Compound, Symmetry, Case, Functional, Remark, Result
HfO2 on Ga-terminated GaAs(001), -, Hf atom (bonded to 6 O at 1.98 to 2.16 Å; 1.9 Å into the amorphous HfO2 from the interface) in a stack, HSE06 ΔSCF, atoms' shifts narrowly missed their lab check; one small model of the interface; the frozen core made Hf's shifts 21% too large in test molecules, EB − ⟨EB⟩ for Hf 4f (average taken inside the amorphous HfO2) -0.38 eV
a free-standing (101) film of 7 cation layers cut from non-polar orthorhombic (Pbcn) HfO2, -, "indexed on a 4.9 × 5.7 × 5.2 Å cell, bare", one-shot HSE06 on r2SCAN+rVV10 orbitals and geometries, not checked against measurements; the k-mesh can miss a band edge, ionisation energy I measured to the upper of the slab's two vacuum levels 7.47 eV; IP (surface with the lower vacuum level) 7.16 eV; depth of the conduction band minimum below the higher of the two surface vacuum levels 2.05 eV; lower-vacuum-level-side electron affinity 1.74 eV; calculated band-gap energy (counting any surface states) 5.42 eV
CsCl-type LuZn, -, r2SCAN structure, LAK, -, ballistic conductance per unit area across the (001) plane 0.615 ×10¹⁵ S/m²; ballistic conductance per unit area across the (110) plane 0.697 ×10¹⁵ S/m²; ballistic conductance per unit area across the (111) plane 0.714 ×10¹⁵ S/m²
ZrO2 with an amorphous structure, -, "reaction Zr-O + H2O → Zr-OH + H-O of one molecule with one Zr-O bond, lowest found in a search over such bonds", r2SCAN on r2SCAN+rVV10 geometries, the same calculation in r2SCAN+rVV10 missed its lab check on reaction energies; a learned potential made the glass; the search is unsure in glasses with a metal; the attacked bond doesn't fully break, "reaction energy ΔE referenced to the isolated molecule and the bare glass, negative if favorable -0.96 eV"
HfO2/SiO2 on Si(001) (model 2), -, model's 17 Hf atoms bonded to six O in the amorphous HfO2 in a stack, PBEsol on HSE06 geometries, atoms' shifts narrowly missed their lab check; one small model of the interface; the frozen core made Hf's shifts 21% too large in test molecules, average initial-state binding-energy shift ΔEB of the Hf 4f level from its mean in the interior of the amorphous HfO2 -0.07 eV; minimum initial-state ΔBE(Hf 4f) vs. mean line in the a-HfO2 interior -0.67 eV; maximum initial-state Hf 4f core-level shift relative to the mean line inside the amorphous HfO2 0.58 eV
surface-bound MoI2 on silicon-terminated Mo3Si(110), -, -, rev-vdW-DF2, -, minimum bond length from adsorbed-species molybdenum to surface silicon 2.45 Å; shortest bond between an Mo atom of the adsorbate and an Mo atom of the surface 2.51 Å; minimum bond length from adsorbed-species iodine to surface molybdenum 2.92 Å; Mo-I bond length of the adsorbed species 2.74 Å
the reaction Ta((CH3)3CN)(N(CH3)2)(NH3)* → Ta((CH3)3CN)(N(CH3)2)* + NH3* on N-terminated ε-TaN(10-11), -, -, RPBE//rev-vdW-DF2, this method puts whole depositions too far uphill, reaction energy with each species adsorbed separately -0.56 eV
F interstitial at the (103)[010] symmetric tilt GB in C11b MoSi2, -, one solute atom per 0.99 nm², DFT-r2SCAN, not checked against measurements, "ΔW_sep per solute atom (Rice-Wang), as-cleaved solute site, negative for embrittlement -4.58 eV; Δ(2γ_int), solute left at its as-cleaved site -0.74 J/m2; ΔEFS, interstitial solute from bulk MoSi2 to the cleaved surface, solute not relocated after cleavage (negative if bound) -6.20 eV"
"HfO2 with the monoclinic P21/c structure, Y acceptors on 18.8% of the cation sublattice, O-site vacancies (4.69%) providing charge compensation", -, "stress-free, one quasi-random Hf26Y6O61 cell", DFT-HSE06, not checked against measurements, calculated band-gap energy (counting any defect levels) 5.39 eV
AlEt3 adsorbed on bare Co(0001), -, "coverage 1.19 per nm², intact", r2SCAN+rVV10, "partly dissociated, with a bond stretched by over 18%; at best metastable, as a reacted form is lower in r2SCAN+rVV10", surface deformation energy 0.17 eV; ΔE_def of the adsorbate 2.70 eV; E_int between the deformed adsorbate and surface -4.79 eV; adsorption energy contribution from nonlocal vdW correlation -0.80 eV
the gas-phase reaction SiCl3OCH(CH2N(CH3)2)(CH3) → CH3CHCHN(CH3)CH3 + SiCl3OH, -, -, PBE0-D3(BJ), the same calculation in ωB97M-V missed its lab check on main-group barriers, "enthalpy barrier at 298 K for one step 223.7 kJ mol⁻¹; S(TS) − S(reactants) at 298 K and 1 bar, single step 26 J/(mol K)"
gas-phase dissociative ionization e⁻ + AlHPh → AlH + Ph⁺ + 2 e⁻, -, -, PBE0-D3(BJ)//ωB97X-D3(BJ), not checked against measurements, 0 K thermochemical limit for the reaction 10.73 eV
isolated neutral Cl–Xe diatomic system, -, "lowest electronic state found, positive if the Xe end is positive", scalar-relativistic r2SCAN, -, dipole at 1.2 Å internuclear separation -0.67 D; dipole at 1.3 Å internuclear separation 0.27 D; dipole at 1.4 Å internuclear separation 0.45 D; dipole at 1.5 Å internuclear separation 0.56 D; dipole at 1.6 Å internuclear separation 0.09 D; dipole at 1.8 Å internuclear separation -0.35 D
amorphous Ta2O5 with 4.7 OH per nm², -, "reaction O-[C4H12NSi]* + HfCl4 → O-HfCl3* + [C4H12NSi]Cl at a full inhibitor layer of bis(dimethylamino)dimethylsilane (bound by SiMe2(NMe2)2 + H* → SiC4H12N* + C2H7N; 3.1 per nm²), less one molecule per cell,, 1.27 nm² cell, gas at 10 Pa", transition-state theory on rev-vdW-DF2//r2SCAN+rVV10, not checked against measurements; one patch of a glass that a learned potential made; other bonds change too; the slab has a lower form; with estimated vibrations, "log10 of the net turnover frequency in s⁻¹ at 150 °C, neglecting competing reactions -12.8; log10 of the net turnover frequency in s⁻¹ at 250 °C, neglecting competing reactions -10.5; log10 of the net turnover frequency in s⁻¹ at 350 °C, neglecting competing reactions -8.9"
the reaction AlCl* + H* → Al* + HCl* on Al-terminated Al3Ta(110), -, -, optB88-vdW//rev-vdW-DF2, this method puts whole depositions too far uphill, reaction energy with each species adsorbed separately 1.08 eV
isolated neutral Cr–Sb diatomic system, -, "lowest electronic state found, head-on collision, by centre-of-mass energy", scalar-relativistic CCSD(T), not checked against measurements, closest-approach distance at 1 eV 1.978 Å; closest-approach distance at 3 eV 1.864 Å; closest-approach distance at 10 eV 1.656 Å; closest-approach distance at 30 eV 1.412 Å; closest-approach distance at 100 eV 1.126 Å
Rh, Fm-3m, r2SCAN structure, PBEsol + Boltzmann transport with a constant mean free path, not checked against measurements, "transverse Lorentz-force magnetoresistance Δρ/ρ (mean over three axes, B × MFP = 100 T nm) 0.61 %; transverse Lorentz-force magnetoresistance Δρ/ρ (mean over three axes, B × MFP = 1000 T nm) 19 %; longitudinal Lorentz-force magnetoresistance Δρ/ρ0 (three-axis mean, B × mean free path = 100 T nm) 0.32 %; longitudinal Lorentz-force magnetoresistance Δρ/ρ0 (three-axis mean, B × mean free path = 1000 T nm) 8.7 %"
N at the coincidence interface of Ru(0001) with β-Si3N4(0001), -, "one solute atom per 1.58 nm², matched at 25:3 surface cells, rotated by 30°, Si3N4 strained by 2.6% and 2.6%", DFT-r2SCAN, "this method missed its lab check; an idealized interface, with no sites tried inside the Si3N4; may not be fully relaxed; includes a transfer of charge that parted faces wouldn't have", "Rice-Wang embrittlement energy per solute atom, signed negative for embrittlers and positive for cohesion enhancers, solute ending up on the Si3N4 fracture surface 2.21 eV; solute effect on work of separation, ΔW_sep per unit area, solute on the Si3N4 cleavage surface 0.22 J/m2"
zinc blende InAs, -, "substitutional O on the As site (O_As), charge +1, no free-carrier scattering", HSE06 (partly with r2SCAN force constants) + T-matrix and Boltzmann transport, the same calculation in r2SCAN missed its lab check on dopants that give free carriers; the defect's scattering is probably a little low, defect concentration at which κ_latt(300 K) is 10% below its defect-free value 1.5e+18 cm^-3; defect concentration at which κ_latt(300 K) is 50% below its defect-free value 3.7e+19 cm^-3
a-In-Ga-O (In:Ga = 1:5) containing an Cl_i defect, -, "at a site where it rests at charge -1 as a chloride ion, with Cl bonded to Ga at 2.33 Å, Ga at 2.67 Å, Fermi level at the conduction band minimum, against ½Cl2", HISS, a learned potential made the glass; not checked against measurements; one site in one model, formation energy of the defect in the -1 charge state -1.56 eV
an interstitial O2 molecule in amorphous In-Zn oxide (In:Zn = 1:2), -, "Fermi level at the conduction band minimum, against O2 gas", DFT-r2SCAN, "a learned potential made the glass; not checked against measurements, and a related check on crystals missed; without dispersion", site-to-site standard deviation of the formation energy E_f in the 0 charge state (sites beside voids) 0.28 eV; site-to-site standard deviation of the formation energy E_f in the -1 charge state (sites beside voids) 0.31 eV; site-to-site standard deviation of the formation energy E_f in the -2 charge state (sites beside voids) 0.31 eV
Σ17 (334) symmetric grain boundary with tilt axis [1-10] in fcc-Ir, -, -, DFT-r2SCAN, -, r_max of interstitial sites (site centre to nearest nucleus) 2.22 Å
borosilicate glass with four B to 15 Si (modelled as Si30B8O72), -, "reaction B-O + NH3 → B-NH2 + H-O of one molecule with one B-O bond, at one 1.36 Å bond picked for a low transition state, with the attacked B bonded to 3 O, and the leaving O to 1 B and 1 Si at an angle of 141° to the bond", r2SCAN+rVV10, "barely checked against measurements; the glass is a bond-switching model; probably about 0.2 eV too low, to judge by coupled cluster on molecules", energy of the transition state with respect to the separated reactants (free molecule and glass) 0.29 eV; barrier height from the molecule's lowest-energy configuration adjacent to the bond 1.35 eV
surface reaction C2H5_ads → CH3CH_ads + H_ads on single-crystal W(110), -, -, rev-vdW-DF2, not checked against measurements, reaction energy with each species adsorbed separately -0.49 eV